First-principles data

formula  symmetry  case  theory  remark  ΔE_sub [eV]
Mg₃Cd₃Se₄Te₂  P3m1, no. 156  As atom occupying a Te lattice site (next to 4 Cd), 1 in 8  r²SCAN+D3(BJ)  -  1.3
In3Ga5P2Sb6  Pmm2  S substituting for P (next to 2 Ga and 2 In), 1 in 4  r²SCAN  -  -0.1
Ba8RhAu4  R-3m  Pt substituting for Au (site 1 of 2), 1 in 8  HSE  doubtful: it includes the strain energy of another functional's geometry  -0.1
TlGeI₃  Pnma, no. 62  Mg atom occupying a Tl lattice site, 1 in 8  MACE-MPA-0 (machine-learned potential)  -  -0.7
Na₂InBiI₆  R3, no. 146  As atom occupying a Bi lattice site, 1 in 4  HSE  -  1.5
HfSe₃ (hafnium triselenide)  P2₁/m, no. 11  Cd atom occupying a Se lattice site (site 2 of 3), 1 in 24  DFT-LDA  doubtful: it includes the strain energy of another functional's geometry  -0.1
MgCoCrS4  Imma  P substituting for S (next to 2 Co, 1 Cr and 1 Mg), 1 in 16  r²SCAN+rVV10  -  2.0
Sr2Ag  C2/m  K substituting for Sr (3-fold site), 1 in 24  GGA-PBEsol  -  0.6